Calculated properties

With DFT-r2SCAN, we obtain for RbKPdBr4 (space group Pmmm) a formation energy per atom of -1.46 eV per atom.
With mBEEF, we obtain for chalcopyrite MgSiAs2 a formation energy per atom of -0.42 eV per atom.
With PET-OMat-S (machine-learned potential), we obtain for Mg2TiRh4In (space group P4/mmm) a formation energy per atom of -0.65 eV per atom.
Calculations on Cd2MgHg2ZnS6 (space group Cm) with PBEsol+D3 (remark: doubtful: it includes the strain energy of another functional's geometry) yield a formation energy per atom of -0.69 eV per atom.
Calculations on SrAuZn2Ga (space group I4mm) with PBEsol+D3 (remark: doubtful: it includes the strain energy of another functional's geometry) yield a formation energy per atom of -0.45 eV per atom.
With DFT (LDA), we obtain for HfTi2S5Se (space group P3m1) a formation energy per atom of -1.48 eV per atom.
Calculations on Pb4S2SeTe (space group C2/m) with PET-OMat-S (machine-learned potential) yield a formation energy per atom of -0.50 eV per atom.
Calculations on Sn5Ge4Si3 (space group P3m1) with PET-MAD-S 1.6 (machine-learned potential) yield a formation energy per atom of 0.13 eV per atom.
Calculations on Ga3Al2BP6 (space group P3m1) with DFT-r2SCAN yield a formation energy per atom of -0.45 eV per atom.
Calculations on Zr2Au3 (space group P4/nmm) with DFT-r2SCAN yield a formation energy per atom of -0.64 eV per atom.
Calculations on TiTa5C6 (space group P-3m1) with PET-OMat-S (machine-learned potential) yield a formation energy per atom of -0.70 eV per atom.
With rev-vdW-DF2, we obtain for WZr2TiN4 (space group Pmm2) a formation energy per atom of -1.46 eV per atom.
Calculations on In6Al2O (space group Fm-3m) with r²SCAN+rVV10 yield a formation energy per atom of -0.03 eV per atom.
With DFT-HSE06, we obtain for chalcopyrite AgGaSe2 (space group I-42d) a formation energy per atom of -0.58 eV per atom. Experiment gives it a formation enthalpy of -0.6203 eV/atom (298 K, EMF).
With PET-OMat-S (machine-learned potential), we obtain for LaAuZn (space group P-6m2) a formation energy per atom of -0.69 eV per atom.
With DFT (LDA), we obtain for Pb3CdSe2Te2 (space group R3m) a formation energy per atom of -0.41 eV per atom.
Calculations on Hf2Ti2CN3 (space group P3m1) with SevenNet-l3i5 (machine-learned potential) yield a formation energy per atom of -1.44 eV per atom.
With rVV10, we obtain for PtSn2Se6 (space group R-3) a formation energy per atom of -0.35 eV per atom.
With SCAN+rVV10, we obtain for Al8AsN7 (space group F-43m) a formation energy per atom of -1.31 eV per atom.
With DFT-PBEsol, we obtain for WAg2Cu (space group P4/mmm) a formation energy per atom of 0.40 eV per atom.
With AM05, we obtain for CaMgRh2N2 (space group Fmmm) a formation energy per atom of -0.52 eV per atom.
With optB88-vdW, we obtain for Sc4GaB3O12 (space group P-1) (remark: doubtful: it includes the strain energy of another functional's geometry) a formation energy per atom of -2.89 eV per atom.
With DFT-PBEsol, we obtain for CaAuAgGe2 (space group I-4m2) a formation energy per atom of -0.42 eV per atom.
With DFT-r2SCAN, we obtain for Ni2AuSi (space group P4/mmm) a formation energy per atom of -0.09 eV per atom.
With DFT-PBEsol, we obtain for GaAl2As2Sb (space group I-4m2) a formation energy per atom of -0.25 eV per atom.
With DFT-PBEsol, we obtain for SrPt2SiAl (space group I-4m2) a formation energy per atom of -0.93 eV per atom.
With PET-MAD-S 1.6 (machine-learned potential), we obtain for Ba3Mg2Cu2Bi4 (space group P-3m1) a formation energy per atom of -0.75 eV per atom.
With PET-MAD-S 1.6 (machine-learned potential), we obtain for VTa2NbC4 (space group Cmmm) a formation energy per atom of -0.68 eV per atom.
With WC, we obtain for WPtCu (space group P4/nmm) a formation energy per atom of -0.16 eV per atom.
With WC, we obtain for Sr3Al2S6 (space group I4/mmm) (remark: doubtful: it includes the strain energy of another functional's geometry) a formation energy per atom of -1.65 eV per atom.
With AM05, we obtain for Hf2AgGa (space group Fm-3m) a formation energy per atom of -0.22 eV per atom.
With WC, we obtain for K3Ag3Sb2 (space group R-3m) (remark: doubtful: it includes the strain energy of another functional's geometry) a formation energy per atom of -0.31 eV per atom.